Computed values

formula & symmetry & system & theory & vibrational energy ħω of Cl in the fixed host (lowest of three modes) [meV] & vibrational energy ħω of Cl in the fixed host (middle of three modes) [meV] & vibrational energy ħω of Cl in the fixed host (highest of three modes) [meV] \\
\hline
tungsten disilicide & I4/mmm & chlorine interstitial, most stable position, Cl coordination: 2 W + 6 Si & r2SCAN & 31 & 49 & 66 \\